Computed values

OFR2 run on W8Nb in I4/mmm finished: formation enthalpy = 0.0 eV atom⁻¹
hybrid DFT (HSE06) run on GaAl2Fe9 in C2/m, chemically ordered, Immm (remark: doubtful: the cells may be in different spin or electronic states, so their differences needn't come from the stated change) finished: N(E) within ~0.4 eV of E_F = 0.382 states/eV per atom, DOS spin polarization near E_F = -40.96 %, max. atomic spin moment m_s = 2.945 μB